crystal & space group & case & theory & remark & result \\
\hline
Al2LaO6Y & P-3m1, trigonal & - & MACE-MPA-0 (machine-learned potential) & without LO-TO splitting & top optical phonon 840 cm⁻¹ \\
beta-NiZn & Pm-3m, cubic & uniaxial ε_[001] = -3.6%, ε⊥ = 0 & DFT-r2SCAN & - & density of states within about 0.2 eV of the Fermi level 0.494 states/eV per atom; mean Fermi velocity 5.323 10⁵ m/s; uniaxial stress, positive in tension -6.666 GPa \\
CoCrS2Br2 & - & sheet & HSEsol & - & net moment 0.50 μB per atom \\
CoPd & P-6m2, hexagonal & - & SevenNet-0 (machine-learned potential) & - & volume 13.5 Å³ per atom \\